- Mo3PdPt2Si3 (P3m1, no. 156): PET-OMat-S (machine-learned potential) single-crystal elastic constant C11 189.2 GPa, single-crystal elastic constant C12 188.0 GPa, single-crystal elastic constant C13 122.5 GPa, single-crystal elastic constant C33 198.6 GPa, single-crystal elastic constant C44 6.35 GPa
- ordered GeS0.5Se0.5, sheet, biaxial strain ε∥ = +1%: LDA computed bandgap energy 1.1 eV